Calculations on the Mo(211) surface carrying 8.3 adsorbed bromine atoms per nm², with no termination before adsorption (0.97 nm² cell) with rev-vdW-DF2//r2SCAN+rVV10 (remark: r2SCAN+rVV10 missed its lab check on level shifts; r2SCAN+rVV10's magnetism here may be an artefact) yield a vacuum level relative to the Fermi level of 4.81 eV and a Δφ vs. the unmodified surface of 0.46 eV.

Calculations on gold replacing gallium in cubic GaP with r2SCAN meta-GGA (remark: the spin is unsure) yield a N_unpaired (q = 0) of 2, a N_unpaired (q = -1) of 1, a N_unpaired (q = -2) of 0.0, a local magnetic moment on the Au atom in charge state 0, within its PAW sphere of 0.31 μ_B and a local magnetic moment on the Au atom in charge state -1, within its PAW sphere of 0.17 μ_B.

Calculations on antipolar orthorhombic ZrO2 (space group Pbca) in which yttrium substitutes for 3.12% of the cations and chlorine for 1.56% of the anions (stress-free, one quasi-random Zr31YO63Cl cell) with HSE06 on r2SCAN+rVV10 geometries (remark: not checked against measurements) yield an energy referenced to the polar Pca21 structure of -9.7 meV per formula unit.

Calculations on C on Si's site next to Mg on Si's site in beta-Si3N4 in P63/m (in its lowest form at each charge) with DD-r2SCAN (remark: not checked against measurements) yield a charge-state -1 relaxation volume, Fermi level pinned to the valence band edge of 4.9 Å^3 and a relaxation volume ΔV_rel of the -1 charge state, Fermi energy at the conduction band edge of 2.6 Å^3.

With r2SCAN-D4/SMD//B3LYP-D4, we obtain for Si–N bond cleavage in the silicon nitride cluster model Si(NH2)F2-NHSiH3 by HF with HCl in aqueous solution (3 further explicit waters, etchant at 1 mol/L, its parts already together, associative path) (remark: this method missed its lab check) a free energy of the fourth transition state (Si–N bond breaking with hydrogen transfer) with respect to the isolated reactants at 25 °C of -55.2 kJ mol⁻¹ and a ΔG(separated reactants → product complex) at 25 °C of -109.9 kJ mol⁻¹.

With harmonic transition-state theory on optB88-vdW//rev-vdW-DF2, we obtain for the reaction BH2N(C(CH3)(NCH(CH3)2))(CH(CH3)2)* → iPr-amd* + BH2* on Cu(111) (iPr-amd: N,N'-diisopropylacetamidinate) (remark: the same calculation in rev-vdW-DF2 missed its lab check on barriers; a lower, chelated state may have been missed) a lg(k_fwd/s⁻¹) at 200 °C of 1.2, a lg(k_fwd/s⁻¹) at 300 °C of 3.3 and a lg(k_fwd/s⁻¹) at 400 °C of 4.8.

With r2SCAN ΔSCF on r2SCAN+rVV10 geometries, we obtain for a Cl atom (bonded to In of the surface) of reacted SiHCl3 (split into Cl2HSi (on P) and Cl (on In)) on bare InP (110) substrate (coverage 0.68 per nm²) (remark: not checked against measurements; other products may be lower) a Cl 2p3/2 core-electron binding energy shift (ΔCEBE) relative to Cl bound to Si in an isolated SiHCl3 molecule of -3.99 eV, an initial-state term of ΔE_B(Cl 2p3/2) relative to Cl attached to Si in SiHCl3 gas of -1.82 eV and a Cl 2p3/2 core-level shift minus its initial-state part, relative to Cl bonded to Si in gas-phase SiHCl3 of -2.17 eV.

Calculations on gaseous Ir(allyl)(CO) (name: (allyl)(carbonyl)iridium) with binary-encounter-Bethe (BEB) theory on G0W0 levels//ωB97X-D3(BJ) (remark: not checked against measurements) yield a peak electron-impact TICS of 19.5 Å² and an E(σ_max) for electron-impact ionization of 72 eV.

Calculations on a vacancy on the indium sublattice adjacent to nitrogen replacing oxygen in bixbyite In2O3 in Ia-3 (on the In site with 6 O neighbours at a mean 2.19 Å, net spin 1 μB at charge +3 and 0 μB at charge +2) with HISS (remark: it has rearranged away from the named sites; one charge is never the lowest (negative U); the same atoms are lower as another defect; such barriers missed their lab check, and real ones can be far lower) yield a classical thermal barrier for electron capture from the 1D configuration-coordinate model, starting charge state +3 of 0.46 eV and an electron capture barrier from Marcus theory (initial charge state +3) of 0.48 eV.

With PBE0-D3(BJ) on r2SCAN+rVV10 geometries, we obtain for the reaction Ge-S + NH3 → Ge-NH2 + H-S of one molecule with one Ge-S bond in GeS2 in the amorphous state (at one 2.21 Å bond picked as typical, with the attacked Ge bonded to 4 S, and the leaving S to 2 Ge at an angle of 99° to the bond) (remark: barely checked against measurements; a learned potential made the glass; probably about 0.2 eV too low, to judge by coupled cluster on molecules) an E_TS (vs. free gas + empty glass) of 1.15 eV and an E_TS − E(lowest state of the molecule beside the bond) of 1.78 eV.

With r2SCAN+rVV10, we obtain for a C atom (in C2H5; bonded to 2 H and C, and to 2 W of the surface) of the adsorbed product of the step ZnEt2 → ZnEt* + Et* on W(110)-(2×1)-O (θ = 1/2, 3-fold hollow sites) (coverage 0.88 per nm²) (remark: the product may have lower forms) a C-H bond length (min) of 1.10 angstrom, a d_max(C–H) of 1.11 angstrom, a d(C–C) of 1.54 angstrom, a d_min(C_ads–W_surf) of 2.26 angstrom, a d_max(C–W) to the surface of 2.51 angstrom and a height relative to the topmost heavy atom of the surface before adsorption of 0.9 angstrom.

With PBE0-D3(BJ)/SMD//B3LYP-D4, we obtain for the aqueous cleavage of the Si-O bond of SiF-O at a corner of the cube Si8O12, whose other corners bear H (a cluster model of SiO2) by water (3 further explicit waters, in pure water, an alternative to the lowest path found, associative path) (remark: this method missed its lab check) a Δ‡G at 25 °C (greatest increase from the reactants or any preceding local minimum) of 65.5 kJ mol⁻¹.

With RPBE//rev-vdW-DF2, we obtain for Al(N(CH3)2)2Cl* dissociation to Al(N(CH3)2)Cl* + N(CH3)2* on the Al/Ru termination of RuAl(110) (remark: this method puts whole depositions too far uphill) a reaction energy with each species adsorbed separately of 0.30 eV.

Calculations on 2H-MoS2 (P63/mmc) with Re on 4.17% of the Mo sites (7.7×10²⁰ cm⁻³) (bulk layered crystal, periodic array of neutral dopants, at the undoped r2SCAN+rVV10 lattice, no spin-orbit coupling) with r2SCAN on r2SCAN+rVV10 geometries (remark: not checked against measurements) yield a height of the K conduction valley above the conduction band minimum, undoped host of 0.064 eV and a doped-minus-undoped energy of the conduction valley at K relative to the conduction band edge of -0.006 eV.

With rev-vdW-DF2, we obtain for CH3CCHCCH3 adsorbed on Al/Cu-terminated θ-CuAl2(101) (remark: this method missed its lab check; the surface itself rearranges) a formation energy w.r.t. CH4(g) + H2(g) of 4.92 eV.

With PBE0-D3(BJ) on r2SCAN+rVV10 geometries, we obtain for the reaction Si-Si + HCl → Si-Cl + H-Si of one molecule with one Si-Si bond in amorphous SiOₓ with x = 1.5 (modelled as Si44O66) (at one 2.33 Å bond picked as typical, with the attacked Si bonded to 3 O and 1 Si, and the leaving Si to 1 O and 3 Si at angles of 104°, 108° and 114° to the bond) (remark: barely checked against measurements; the glass is a bond-switching model; other bonds change too; probably about 0.2 eV too low, to judge by coupled cluster on molecules) an E_TS (vs. free gas + empty glass) of 1.72 eV and an E_TS − E(lowest state of the molecule beside the bond) of 1.90 eV.

Calculations on an O atom (bonded to 2 Ga and 1 Zn; 3.27 Å from the defect) at an O vacancy (charge +2; the missing O was bonded to 3 Ga; nearest metals Ga at 2.6 Å, Ga at 2.7 Å, Ga at 2.8 Å, Ga at 3.0 Å and Ga at 3.4 Å) in amorphous Ga-Zn oxide (Ga:Zn = 5:1) with r2SCAN meta-GGA (remark: not checked against measurements; a learned potential made the glass; without the cell's charged background, about 0.2 eV higher per unit of positive charge; with the core hole its sign may differ) yield an initial-state O 1s core-level binding energy shift relative to the O average in the defect-free film of 0.13 eV and an initial-state ΔBE(O 1s) vs. the same atom without the defect of -0.11 eV.

With r2SCAN on HSE06 geometries, we obtain for In on Hf's site next to N on O's site in monoclinic HfO2 in P21/c (charge +3, spin 1/2, on the O site with 3 Hf at a mean 2.08 Å, about C1 symmetry, nucleus: Hf with 7 O at 2.03 to 2.31 Å, 3.1 Å from the atom with the most spin) a site spin magnetisation (Voronoi-cell integration) of 0.010 electrons.

Calculations on antisite gallium on the antimony sublattice in GaSb-I (net spin 1 μB at charge -1 and 0 μB at charge -2) with HSE06 hybrid DFT (remark: depends on the cell's size; from an extrapolated curve; such barriers missed their lab check, and real ones can be far lower) yield an electron capture barrier from Marcus theory (initial charge state -1) of 0.83 eV, a classical h⁺ capture barrier (CCD curve crossing, q_initial = -2) of 0.25 eV and a non-radiative hole-capture barrier by Marcus theory, starting from charge state -2 of 0.12 eV.

Calculations on the protonolysis reaction IrCl3(g) + HCOOH(g) → Ir(HCOO)Cl2(g) + HCl(g) with transition-state theory with Eckart tunneling on PBE0-D3(BJ)//ωB97X-D3(BJ) (remark: the same calculation in ωB97M-V missed its lab check on rates; overstated, as the saddle lies below the reactants; strong spin-orbit coupling is left out) yield a log10 k at 100 °C (high-pressure limit, k in cm³ molecule⁻¹ s⁻¹) of -14.5, a log10 k at 200 °C (high-pressure limit, k in cm³ molecule⁻¹ s⁻¹) of -14.5, a log10 k at 300 °C (high-pressure limit, k in cm³ molecule⁻¹ s⁻¹) of -14.5 and a log10 k at 400 °C (high-pressure limit, k in cm³ molecule⁻¹ s⁻¹) of -14.4.

With PBEsol ΔSCF on r2SCAN+rVV10 geometries, we obtain for an O atom (in C6H18N3O3Zr; bonded to H and O; donating an H bond to O) of the adsorbed product of the step O-Zr(NMe2)3* + O3 → O-Zr(NMe2)2(NMeCH2-OOOH)* (earlier: Zr(NMe2)4 binds at O-H and loses NMe2 as HNMe2) on SiO2(101) (α-cristobalite, single SiOH: 4.9 nm⁻²) (coverage 0.61 per nm²) (remark: not checked against measurements; the product may have lower forms; less sure, as electrons probably drifted into a level that the hole pulls down) an O 1s binding energy shift relative to O bonded to O in gas-phase O3 of -2.55 eV.

Calculations on a carbon self-interstitial adjacent to antisite carbon on the silicon sublattice in 4H-SiC in P63mc (in its lowest form at each charge) with HSE06 hybrid DFT (remark: the spin is unsure; not checked against measurements) yield a lowest principal elastic dipole moment at charge 0 (positive sign: defect expands the lattice) of -11.5 eV, a second-largest principal component of the elastic dipole tensor for charge state 0 (positive if the defect expands the lattice) of -5.0 eV and a P_1 in the 0 charge state (elastic dipole principal values ordered P_1 ≥ P_2 ≥ P_3, positive for dilatation of the crystal) of 21.3 eV.

Calculations on rhenium replacing aluminum in Al7BN8 in Cm (an ordered alloy, on the 4b site with 4 N neighbours at a mean 1.90 Å) with r2SCAN meta-GGA (remark: this charge state isn't settled) yield a d_NN(Re–N) at q = 0 of 1.95 angstrom, an off-centre displacement of the Re atom at charge 0 of 0.33 angstrom, a d_NN(Re–N) at q = -2 of 2.06 angstrom, an off-centre displacement of the Re atom at charge -2 of 0.46 angstrom, a d_NN(Re–N) at q = -3 of 2.15 angstrom and an off-centre displacement of the Re atom at charge -3 of 0.59 angstrom.

With r2SCAN meta-GGA, we obtain for a Zn atom (neighbours O at 1.92, 1.94 and 2.02 Å; H at 1.62 Å; nearest metal Zn at 2.61 Å; 1.62 Å from the defect) at interstitial H (charge -1; as H on metal; nearest metals Zn at 1.6 Å, Zn at 1.7 Å, In at 2.9 Å, In at 3.3 Å and Zn at 3.6 Å) in amorphous indium-zinc oxide (2:1 In:Zn) (remark: such values missed their lab check; a learned potential made the glass; usually not the lowest form at this charge; includes a lasting rearrangement of the glass) a C_Q(⁶⁷Zn) of 13.6 MHz and an asymmetry η_Q of the quadrupole coupling tensor of 0.39.

Calculations on subsurface interstitial O under the Ni/Si-terminated NiSi(010) surface (axes b < a < c, 1.7 O atoms/nm², most stable site 2.15 to 4.3 Å deep) with rev-vdW-DF2 (remark: metastable, as a structure with a displaced host atom lies lower) yield a height h of O above the top atoms of the bare surface of -3.11 angstrom, an O–Si NN distance of 1.71 angstrom, an O–Ni NN distance of 2.02 angstrom and a Bader charge of the oxygen atom of -1.49 e.

With HISS, we obtain for an O vacancy with 2 N in place of 2 O beside it near the interface of Al2O3 on Al0.25Ga0.75N(0001) (0.8 Å into the amorphous Al2O3 from interface 1, the Ga face, (0001), of Al0.25Ga0.75N against Al2O3) (remark: one site in one model; the same calculation in HSE06 missed its lab check) an E_t − E_v (+3/+1), Al0.25Ga0.75N of 0.89 eV, an E_t − E_v (+1/0), Al0.25Ga0.75N of 2.04 eV and an E_t − E_v (0/-2), Al0.25Ga0.75N of 3.98 eV.

With HSE06-D3(BJ)//r2SCAN+rVV10 with a ωB97M-V cluster correction, we obtain for the reaction I* + H* → HI(g) (recombinative desorption) at two bonded surface atoms (Ge-I and Sn-H) on otherwise H-passivated Ge(110) surface (1.36 nm² cell) (remark: not checked against measurements) a reaction energy to the separated products of 2.12 eV, a reaction energy, final state = products on the surface before desorption of 1.63 eV and an E_des of the gaseous product of 0.50 eV.

With ωB97M-V/SMD//B3LYP-D4, we obtain for oxalic acid cleavage of the Sn-O bond in Sn(OH)3-OSn(OH)3, a cluster model of SnO2, in aqueous solution (3 further explicit waters, etchant at 1 mol/L, a path on which the metal first binds the new group) (remark: this method missed its lab check; includes the metal's uptake of water; the metal may hold too few waters; forms with a further bridge, which can be much lower, were left out) a ΔG_RC relative to isolated reactants (T = 25 °C) of -75.5 kJ mol⁻¹, an activation free energy from the separated reactants to the first transition state (Sn–O bond formation) at 25 °C of -74.3 kJ mol⁻¹, a Gibbs energy change at 25 °C from the separated reactants to the first intermediate (bond uncleaved, metal bearing a new group other than water) of -104.6 kJ mol⁻¹, a Gibbs energy of the Sn–O bond-forming transition state (TS2) at 25 °C measured from the reactants at infinite separation of -84.3 kJ mol⁻¹, a Gibbs energy of the 2nd intermediate with respect to the infinitely separated reactants at 25 °C (bond retained, new group other than water coordinated to the metal) of -154.5 kJ mol⁻¹ and a ΔG(separated reactants → product complex) at 25 °C of -127.0 kJ mol⁻¹.

With r2SCAN on HSE06 geometries, we obtain for tungsten replacing gallium in wurtzite GaN (charge +1, spin 1, about C3v symmetry) a total gallium spin population of 0.20 electrons, a total nitrogen spin population of 0.39 electrons and a total tungsten spin population of 1.41 electrons.

With rev-vdW-DF2, we obtain for H2O2* → OOH* + H* on Ir(111) already carrying 7.8 × 10¹⁴ CO/cm² (1.03 nm² cell) (remark: the layer rearranges into a higher form than its reference, and a lower one may exist) an O–H distance in the transition state, breaking bond of 1.42 angstrom, a transition-state imaginary-mode wavenumber with immobile slab atoms, sign dropped of 952 cm-1, a net Bader charge of the adsorbate at the transition state of -0.20 e and a ΔZPE‡ (forward) of -0.21 eV.

With HSE06 hybrid DFT, we obtain for nitrogen replacing oxygen adjacent to nitrogen replacing oxygen in anatase (TiO2) (charge -1, spin 1/2, about C1 symmetry, nucleus: O with 3 Ti at 1.92 to 2.00 Å, 2.53 Å from the atom with the most spin) (remark: this charge is never the stable one) a ¹⁷O A-tensor eigenvalue of smallest magnitude of -0.31 MHz, an intermediate-magnitude principal value of the ¹⁷O hyperfine tensor of 1.32 MHz, a ¹⁷O HFC principal value A_ii (greatest in magnitude) of -6.04 MHz and a core-polarisation term of the isotropic ¹⁷O HFCC of 2.07 MHz.

With r2SCAN meta-GGA, we obtain for Li_Ti at the unstable stacking fault along the 1/3[-12-10] slip path on (10-10) in Ti in P63/mmc (remark: this method probably overstates the magnetism) a nearest-neighbor distance of Li on the site nearest the fault plane of 2.67 angstrom and a nearest-neighbor distance of Li far from the fault of 2.865 angstrom.